Computed values

crystal & symmetry & method & average Bader volume per Nb atom [Å3] & average Bader volume per Rh atom [Å3] & average Bader volume per Ga atom [Å3] \\
\hline
Nb2Rh9Ga & P4/mmm & r²SCAN & 11.8 & 15.1 & 11.2 \\